Calculations on Ti<sub>2</sub>ScO<sub>3</sub> in P-62m with r2SCAN+rVV10 yield a ΔE<sub>f</sub> of -2.89 eV/atom.
Calculations on Tm<sub>5</sub>Li<sub>3</sub>P<sub>2</sub>S<sub>6</sub> in R3m (temperature: 300) with Boltzmann equation in PET-OMat, on a structure that the potential relaxed and DFT didn't yield a proportion of lattice thermal conductivity due to interband phonon tunnelling at 300 K (Boltzmann transport, machine-learned interatomic potential) of 3 %, a 4ph share of the total scattering rate of heat-carrying phonons at 300 K (phonon BTE with an ML potential) of 8 % and a Λ<sub>50</sub> at 300 K (phonon BTE, MLIP) of 26.7 nm.